DFT results

According to ωB97X-D3(BJ), the product-complex minimum on the gas-phase potential energy surface for the protolysis TaH(CH3O)4 + H2 → TaH2(CH3O)3 + CH3OH (calculated as a singlet) has a distance between the Ta and O atoms whose bond is broken in the reaction of 2.38 Å, a Mayer bond order of the Ta–O bond broken in the reaction of 0.27, a length of the hydrogen–hydrogen bond that breaks during the reaction of 2.06 Å, a Mayer index for the H–H bond that undergoes scission of 0.00, a Ta-H bond distance (bond that forms during the reaction) of 1.82 Å and a MBO(Ta–H) for the bond formed during the reaction of 0.96.